Computed values

According to r²SCAN+U, cobalt cyanamide in P63/mmc has a shear modulus of 37 GPa and a modulus of elasticity in tension of 101 GPa. According to r²SCAN+rVV10, Na2TiTeO6 in R3 has a compression modulus of 93 GPa. According to r2SCAN, the (2 1 1) face of V6OsSi in Pm-3 has a surface energy of 3.05 J/m². According to r2SCAN, LiMg6InO8 in P4/mmm has a mass density of 4.27 g/cm³ and an energy of cohesion of 5.00 eV/atom.